Ca6Cu6AsP3Sb2 [P-6] by N12 → calculated energy gap 0.0 eV
Hf2Zr2S7Se [Cm], sheet, 1 layer by HSE12 (remark: doubtful: the k-mesh, or the interpolation on it, may be too coarse) → calculated energy gap 2.2 eV
NiCu4Al5 [P4/mmm, no. 123] by r²SCAN+rVV10 → calculated energy gap 0.0 eV
In2Al [C2/c] by HISS → calculated energy gap 0.0 eV